1. Li4ZnN2 (#166): TM CBM effective mass 0.65 m_0
2. HfTiN2O (#107): PBEsol+U (remark: doubtful) CBM effective mass 0.36 m_0
3. Ca2Ga2Al2Se7S (Pm): HSE06 hybrid DFT (remark: doubtful) CBM effective mass 0.23 m_0
4. CaZn2Se3 (#156): optB86b-vdW CBM effective mass 0.12 m_0
5. HgZn3S3Se (#156): GLLB-SC CBM effective mass 0.15 m_0
6. Zr3Pd4Bi2As2 (I-42m): HISS CBM effective mass 0.24 m_0
7. Rb2Cs2Zn4As3P (Cm): DFT (PBEsol) CBM effective mass 0.06 m_0
8. ScIn2YN4 (#12): DFT-LDA (remark: doubtful) CBM effective mass 0.58 m_0
9. Li2SiTe3 (Cc): r2SCAN+D3(BJ)-ATM CBM effective mass 1.01 m_0
10. Pb2CdSn3S6 (#12): HSEsol (remark: doubtful) CBM effective mass 0.18 m_0
11. HgZn2S2Se (#44): DFT (PBEsol) CBM effective mass 0.08 m_0
12. Cd2SnS3 (#164): mBJ CBM effective mass 0.27 m_0